According to rev-vdW-DF2//r²SCAN+rVV10, MoCl5 adsorbed on a full inhibitor layer of 2,2,6,6-tetramethyl-3,5-heptanedione (enol) (bound by Hthd → C11H19O2* + ½ H2; 1.3 per nm²), less one molecule per cell, on bare Mo(110) (1.54 nm² cell) (remark: not checked against measurements; its electronic state is in doubt) has an energy change on adsorption of the intact molecule (negative if bound) of -6.73 eV. According to r²SCAN, the Liᵢ defect in monoclinic gallium oxide (energetically preferred configuration in each charge state) (remark: not checked against measurements) has a relaxation volume ΔV_rel of the +1 charge state, Fermi energy at the valence band edge of 5.9 Å^3, a ΔV_rel (q = +1, E_F = E_C) of 13.1 Å^3, a slope of defect formation energy vs. (001) biaxial tensile strain, charge state +1, Fermi level at VBM of -147 meV/% and a dE_f/dε (uniaxial stress ∥ [100], tensile ε > 0, q = +1, E_F = E_VBM) of -92 meV/%. According to ωB97X-D3(BJ), gaseous ReMe (name: methylrhenium) has a Hirshfeld atomic charge of Re of 0.10 e, a Hirshfeld partial charge on the methyl (Me) ligand of -0.10 e, a Hirshfeld N_α − N_β for the Re atom of 3.90 and a Hirshfeld spin population on the methyl ligand of 0.10. At the GGA-PBEsol level, a random distribution of Ru on the Si sublattice of ruthenium monosilicide [No. 221] (c = 6.1/100 per lattice site, or 12% relative to Si sites only) shows a minimum Si–Si nearest-neighbor distance of 2.67 Å, a d_min(Si–Ru) of 2.30 Å and a minimum Ru–Ru nearest-neighbor distance of 2.44 Å. According to a collision-limit estimate on r²SCAN-D4//PBE0-D3(BJ), the gas-phase reaction Cr(CO)5(NH3) → Cr(CO)4(NH3) + CO (remark: not checked against measurements) has a log10(k∞,max/s⁻¹) at 200 °C of 0.6, a log10(k∞,max/s⁻¹) at 300 °C of 3.8 and a log10(k∞,max/s⁻¹) at 400 °C of 6.0. At the r²SCAN+rVV10 level, the reaction O-SiMe3* + Hf(NEtMe)4 → O-Hf(NEtMe)3* + SiMe3(NEtMe) (inhibitor's displacement; following O-H* + SiMe3(NMe2) → O-SiMe3* + HNMe2; the grafted Si is bonded to one O of the surface) on low-cristobalite SiO₂(101) with 4.9 single silanol groups per square nanometre (1.63 nm² surface cell) (remark: not checked against measurements; a higher saddle may lie on the way) shows an activation energy from the adsorbed state of 2.32 eV and a transition state energy with respect to the isolated reactants of 1.17 eV. At the ωB97M-V//ωB97X-D3(BJ) level, the reaction CF₃CF=CH₂(g) + e⁻ → CF₃CFCH(g) + H⁺(g) + 2e⁻ (parent molecule: 2,3,3,3-tetrafluoropropene) shows a 0 K thermochemical threshold energy of 18.40 eV. According to r²SCAN ΔSCF on r²SCAN+rVV10 geometries, a surface Si atom (bonded to 3 N, and to N of the adsorbate; 1.4 Å below the adsorbate-free surface's top heavy atom) beside intact adsorbed Sn(NMe2)4 on non-crystalline Si₃N₄ functionalized with NH₂ at 4.3 groups/nm² and NH at 4.3 groups/nm² (0.86 nm⁻² coverage) (remark: its lab check passed, but had no case like this; one small patch, and a learned potential made the glass; the surface is metastable, as it has a lower form; partly dissociated, with a bond stretched by over 18%; a bond of the surface opens) has a Si 2p3/2 core-level binding energy (CLBE, from the surface's pre-adsorption vacuum level, aligned to one measured peak) of 106.11 eV, a ΔBE(Si 2p3/2) vs. the substrate peak of 0.88 eV, an initial-state contribution to the substrate-referenced silicon 2p3/2 binding-energy shift of 0.84 eV and a Si 2p3/2 final-state shift vs. the substrate line of 0.04 eV. According to transition-state theory on r²SCAN+rVV10, the reaction O-H* + Hf(NMe2)4 → O-Hf(NMe2)3* + HNMe2 (Hf(NMe2)4 = tetrakis(dimethylamido)hafnium) at a full inhibitor layer of trimethoxy(propyl)silane (bound by Si(nPr)(OMe)3 + H* → SiC5H13O2* + CH4O; 2.0 per nm²), less one molecule per cell, on a-TiO₂ with an OH site density of 4.1 sites/nm² (supercell area 1.46 nm², p_gas = 10 Pa) (remark: not checked against measurements; from a constrained structure, not a true saddle; one patch of a glass that a learned potential made; with estimated vibrations) has an Arrhenius activation energy of the surface reaction starting from the adsorbed state at 250 °C of 0.05 eV, a log10 A (s⁻¹), reaction from the adsorbed state, 250 °C of 9.2, a log10 of the rate constant from the adsorbed state in s⁻¹ at 250 °C of 8.8, a log k_b (base 10, backward reaction, s⁻¹) at 250 °C of 2.1 and a log10 of the reactive sticking probability at 250 °C of -2.6. At the r²SCAN on HSE06 geometries level, the Tiᵢ defect in 4H-silicon carbide (4H polytype, charge +3, spin 1/2, about Cs symmetry, nucleus: Si with 4 C at 1.77 to 2.04 Å and 1 Ti at 2.31 Å, 2.31 Å from the atom with the most spin, mean of 2 alike) (remark: a mean over unlike nuclei or directions; the isotropic part lacks core polarization) shows a ²⁹Si Fermi contact term of 7.89 MHz and an axial spin-dipolar term b of the ²⁹Si A-tensor (A∥ = a_iso + 2b) of -1.59 MHz. According to harmonic transition-state theory on rev-vdW-DF2, the surface dissociation step AlI₂* + * → AlI* + I* on Al/Co-terminated CoAl(110) (remark: this method missed its lab check on barriers) has a log10 of the reverse rate coefficient in s⁻¹ per surface site at 300 °C, for unit coverages of the reacting species of 9.7. According to r²SCAN+rVV10, a restructured surface of fluorine-containing amorphous HfO₂ following exchange of 5.0 oxygen atoms per nm² for 2 F apiece (1.20 nm² surface cell) (remark: a rebuilt layer, which a real surface needn't reach; one patch of a glass that a learned potential made) has a surface-modification-induced change in vacuum level relative to the electrostatic potential at the slab center of 0.75 eV. At the rev-vdW-DF2//r²SCAN+rVV10 level, BCl3 adsorbed on fluorinated monoclinic ZrO2(-111), with 18.0 F per nm² (coverage 0.75 per nm², intact) (remark: not checked against measurements; the surface is metastable, as it has a lower form; a bond of the surface opens) shows an energy of adsorption, negative when adsorption is favorable of -0.12 eV. At the RPBE level, CsCl-type LuPd (remark: not checked against measurements) shows a ballistic conductance per unit area across the (001) plane of 0.772 ×10¹⁵ S/m², a ballistic conductance per unit area across the (110) plane of 0.870 ×10¹⁵ S/m², a ballistic conductance per unit area across the (111) plane of 0.908 ×10¹⁵ S/m² and a ballistic conductance per area, mean over all planes of 0.862 ×10¹⁵ S/m². At the HSE06 on r²SCAN geometries level, a Zn atom (bonded to 4 O; 3.69 Å from the defect) at an O vacancy holding one H (charge -1; as H on metal; the missing O was bonded to 4 Zn; nearest metals Zn at 1.1 Å, Zn at 1.6 Å, Zn at 2.2 Å, Zn at 3.2 Å and Zn at 3.3 Å) in In-Ga-Zn oxide (amorphous, 1:1:4 metal atomic ratio) (remark: such values missed their lab check; a learned potential made the glass; metals trap two of the electrons, and in HSE06 such forms are almost never as stable as charge +1; includes a lasting rearrangement of the glass) shows a C_Q (e²qQ/h) of ⁶⁷Zn of -24.5 MHz. At the HSE06 on r²SCAN geometries level, an O atom (neighbours Zn at 1.92 Å (which has 3 O), Zn at 1.93 Å (4 O), Zn at 1.94 Å (5 O), Zn at 2.19 Å (5 O); 3.39 Å from the defect) at an O vacancy (charge +1; the missing O was bonded to 1 In, 1 Ga and 2 Zn; nearest metals Ga at 1.6 Å, Zn at 2.1 Å, In at 2.3 Å, Zn at 2.7 Å and Ga at 3.4 Å) in non-crystalline InGaZnO₄ formed by cooling at 270 kelvin per picosecond (remark: not checked against measurements; a learned potential made the glass; the structure isn't a minimum in HSE06; this form is never the stable one in HSE06) shows a one-third of the trace of the ¹⁷O hyperfine tensor of -25.5 MHz, a ¹⁷O hyperfine coupling A_xx (smallest-magnitude principal value) of -16.4 MHz, a ¹⁷O hyperfine principal value (intermediate in magnitude) of -16.6 MHz and a principal value of A(¹⁷O) with the largest magnitude of -43.4 MHz. According to transition-state theory on r²SCAN+rVV10, the reaction Ru(PhEt)(Et-chd) → Ru(PhEt)* + Et-chd (Ru(PhEt)(Et-chd) = (1-ethyl-1,4-cyclohexadiene)(ethylbenzene)ruthenium) on AlN(0001) with 75% of the surface Al atoms bearing NH₂ and 25% bearing NH₃ (supercell area 1.00 nm², p_gas = 10 Pa) (remark: this method missed its lab check on sticking probabilities; a lower path may exist; an upper limit; crowded by its periodic images; from a constrained structure, not a true saddle; the polar slab has an unscreened field; the product isn't quite the equation's; with estimated vibrations) has a log10 of the site-normalised net rate (s⁻¹) at 150 °C, parallel reactions not considered of -19.2, a log10 of the site-normalised net rate (s⁻¹) at 250 °C, parallel reactions not considered of -16.3, a log10 of the site-normalised net rate (s⁻¹) at 350 °C, parallel reactions not considered of -14.3 and a log10 of the site-normalised net rate (s⁻¹) at 450 °C, parallel reactions not considered of -12.8. At the PBE0-D3(BJ)//ωB97X-D3(BJ) level, the product complex of the gas-phase ligand exchange Ir(acac)(CO)2 + AlH3 → IrH(CO)2 + AlH2(acac) (singlet; acac: acetylacetonate) (remark: not checked against measurements) shows an enthalpy relative to the separated reactants at 298 K of -143.8 kJ/mol. According to r²SCAN+rVV10, the reaction [C5H6O2]H* + TiCl4 → [C5H6O2]TiCl3* + HCl at a full inhibitor layer of acetylacetone (enol) (bound by Hacac → C5H7O2* + ½ H2; 2.5 per nm²) on bare ruthenium(0001) (1.57 nm² supercell) (remark: not checked against measurements; the top may be a constrained point on the way into the layer) has a TS energy relative to separated reactants of -0.54 eV. At the r²SCAN+rVV10 level, the reaction MoCl5 → MoCl4* + Cl* at a full inhibitor layer of (dimethylamino)trimethylsilane (bound by SiMe3(NMe2) → SiC5H14N* + ½ H2; 1.8 per nm²) on bare platinum(111) (1.67 nm² supercell) (remark: an unconfirmed saddle; the inhibitors move aside, over an unknown barrier) shows a reacting Mo-Cl distance at the transition state of 3.26 Å, a reacting Mo-Pt distance at the transition state of 3.81 Å and a reacting Cl-Pt distance at the transition state of 3.17 Å. At the RPBE on r²SCAN geometries level, the Siᵢ defect in dimolybdenum nitride [No. 141] (remark: not checked against measurements; the host's order may not be its lowest; the perfect host can distort, which makes this less sure; the ideal crystal is unstable in this method; a lower, rearranged form of the interstitial may be missing; a lower, disordered structure isn't counted) shows a dissolution energy of Si, referenced to bulk Si of 2.99 eV. In experiments on MoSi2 (I4/mmm), the work function is 4.73 eV. At the r²SCAN level, the (1 0 0) surface plane of molybdenum disilicide [No. 139] (C11b structure, 16.0 Å slab, with a stepped cut in a cell of 3.20 × 15.63 Å) shows a work function of 4.7 eV. According to r²SCAN+rVV10, a free-standing Hf₀.₅Zr₀.₅O₂ slab (parent phase: polar orthorhombic Pca21, orientation: (011), cation layers: 5) (polar c axis, layer-by-layer Hf/Zr ordering, no adsorbates) (remark: not checked against measurements; it may have no barrier to the lower form; only metastable) has a mean bond distance from O to its 2 nearest-neighbor cations at the surface the polarization points away from of 2.00 Å, an average Bader charge of O bonded to 2 cations at the negative polar face of -1.24 e, a mean bond distance from O to its 3 nearest-neighbor cations at the surface the polarization points away from of 2.12 Å and an average Bader charge of O bonded to 3 cations at the negative polar face of -1.31 e. According to r²SCAN-D4//ωB97X-D3(BJ), the gas-phase ion-pair formation e⁻ + GaMeBr2 → GaMeBr⁺ + Br⁻ + e⁻ (remark: not checked against measurements) has a 0 K thermochemical threshold energy of 7.41 eV. At the detailed balance with unit sticking on optB88-vdW//rev-vdW-DF2 level, cyclo[CH2CH2CH2CH2CH2] adsorbed on Si-terminated NiSi2(111) (remark: the same calculation in rev-vdW-DF2 missed its lab check on binding energies) shows a base-10 logarithm of the desorption rate constant in s⁻¹ at 200 °C of 11.0, a base-10 logarithm of the desorption rate constant in s⁻¹ at 300 °C of 11.7 and a base-10 logarithm of the desorption rate constant in s⁻¹ at 400 °C of 12.2. At the LAK on r²SCAN geometries level, an In atom (bonded to 6 O; 3.87 Å from the defect) at an O vacancy holding one H (charge +1; as H on metal; the missing O was bonded to 2 In and 1 Zn; nearest metals In at 2.1 Å, In at 2.1 Å, Zn at 2.2 Å, In at 3.2 Å and Zn at 3.2 Å) in amorphous In-Ga-Zn oxide (In:Ga:Zn = 5:1:3) (remark: such values missed their lab check, which had only other elements; a learned potential made the glass) shows a ¹¹⁵In C_Q of 166 MHz. At the rev-vdW-DF2 level, bis(bis(trimethylsilyl)amido)tin adsorbed on bare Cu(111) (not dissociated, surface concentration 0.67E14 cm-2) shows a minimum Sn-Cu distance between adsorbate Sn and surface Cu of 2.64 Å. At the PBEsol (partly with r²SCAN force constants) + T-matrix and Boltzmann transport level, the Y_{C} defect in diamond (carbon) (charge state q = 0, spin S = 1/2, defect density 1×10²⁰ cm⁻³) (remark: the same calculation in r2SCAN missed its lab check; leaves out scattering by the defect's spin or reorientation; from a small supercell, whose images affect the defect strongly; rough, as an atom is too loosely held to be harmonic; rough, as its distortion may be an artifact of one k-point) shows a mode-averaged phonon scattering rate at 4 THz due solely to defect-induced mass disorder of 2.9 ns⁻¹, a mode-averaged phonon scattering rate at 6 THz due solely to defect-induced mass disorder of 32 ns⁻¹, a mode-averaged phonon scattering rate at 8 THz due solely to defect-induced mass disorder of 480 ns⁻¹, a mode-averaged phonon scattering rate at 12 THz due solely to defect-induced mass disorder of 140 ns⁻¹, a mode-averaged phonon scattering rate at 16 THz due solely to defect-induced mass disorder of 65 ns⁻¹ and a mode-averaged phonon scattering rate at 24 THz due solely to defect-induced mass disorder of 79 ns⁻¹. According to r²SCAN+rVV10, the reaction [C4H9S]* + RuCp2 → C5H5* + [C4H9S]Ru(C5H5) (RuCp2 = bis(cyclopentadienyl)ruthenium) at a full inhibitor layer of butanethiol (bound by BuSH → C4H9S* + ½ H2; 5.6 per nm²) on clean (100) surface of TiN (1.78 nm² supercell) (remark: not checked against measurements; from a constrained structure, not a true saddle; the reference layer relaxed to a lower form) has a TS energy relative to separated reactants of 6.64 eV and an activation barrier from the adsorbed state of 7.09 eV. According to PBE0-D3(BJ)/SMD//B3LYP-D4, the Si-Ge bond-breaking step in wet etching of SiGe (modeled by the SiH₂(GeH₃)-GeH₃ cluster) by liquid water (associative pathway in pure water, 3 extra explicit H2O) (remark: this method missed its lab check) has a Gibbs free energy of association of the separated reactants into the reactant complex at 25 °C of 17.7 kJ/mol, a relative Gibbs energy of intermediate 1 (adduct, 25 °C, separated reactants = 0) of 106.5 kJ/mol, a ΔG of TS2 vs. separated reactants (Si–Ge cleavage, 25 °C) of 113.0 kJ/mol, a ΔG of the second intermediate vs. separated reactants (bond broken, new group bound to the center, 25 °C) of 97.3 kJ/mol, a free energy of the third transition state (2 hydrogen transfers) relative to the isolated reactants at 25 °C of 92.9 kJ/mol and a free energy of the product complex with respect to the isolated reactants at 25 °C of -21.0 kJ/mol. According to HSE06 on r²SCAN geometries, an O atom (neighbours Zn at 1.92 Å (which has 3 O), Zn at 1.95 Å (4 O), Zn at 1.97 Å (4 O), Zn at 2.11 Å (4 O); 3.3 Å from the defect) at an O vacancy holding one H (charge 0; as H on metal; the missing O was bonded to 2 In and 1 Zn; nearest metals In at 2.3 Å, Zn at 2.5 Å, Zn at 2.6 Å, In at 2.7 Å and In at 2.8 Å) in indium zinc oxide (amorphous, 1 In per 5 Zn) (remark: a learned potential made the glass; the structure isn't a minimum in HSE06; this form is never the stable one in HSE06) has a site-projected s spin magnetisation (PAW sphere) of 0.003 electrons and a p component of the local spin magnetization in the PAW sphere of 0.045 electrons. At the ωB97M-V//ωB97X-D3(BJ) level, gaseous TaCl5 (name: tantalum pentachloride) (remark: not checked against measurements) shows a vertical ionisation energy (VIE) of 11.37 eV, an adiabatic ionization energy of 10.29 eV, an E(neutral) − E(anion) with both at the neutral equilibrium geometry of 2.46 eV, an adiabatic electron affinity E_ea of 2.74 eV and an anion VDE of 3.02 eV.